- La4Y2O9 [P3m1]: PBEsol elastic constant C33 145.7 GPa, elastic constant C44 68.81 GPa, Poisson's ratio (Hill average) 0.360, longitudinal speed of sound in a polycrystal 5.338 km/s, transverse speed of sound in a polycrystal 2.495 km/s, elastic Debye temperature 338.5 K
- NaSc2NbO6 [R3]: PBEsol elastic constant C33 201.8 GPa, elastic constant C44 56.25 GPa, highest zone-centre vibration of the computed cell 699.6 cm⁻¹, Poisson's ratio (Hill average) 0.298, longitudinal speed of sound in a polycrystal 7.187 km/s, transverse speed of sound in a polycrystal 3.857 km/s
- TiNbNi2Zn2 [P-3m1]: HSE06 elastic constant C33 314.5 GPa, elastic constant C44 49.38 GPa, Poisson's ratio (Hill average) 0.309, longitudinal speed of sound in a polycrystal 5.618 km/s, transverse speed of sound in a polycrystal 2.954 km/s, elastic Debye temperature 413.4 K
- CsLaTe2O8 [P-3m1]: BEEF-vdW elastic constant C33 15.51 GPa, elastic constant C44 11.92 GPa, Poisson's ratio (Hill average) 0.250, longitudinal speed of sound in a polycrystal 2.889 km/s, transverse speed of sound in a polycrystal 1.669 km/s, elastic Debye temperature 189.2 K